First-principles data

the reaction H2O2* → OOH* + H* on Ir(111) precovered with 7.8 CO per nm², 1.03 nm² cell by harmonic transition-state theory on RPBE//rev-vdW-DF2 (remark: the layer rearranges into a higher form than its reference, and a lower one may exist; an adsorbed state may be short-lived) => log10 of the backward rate constant in s⁻¹ (300 °C, per site at unit coverages) 10.6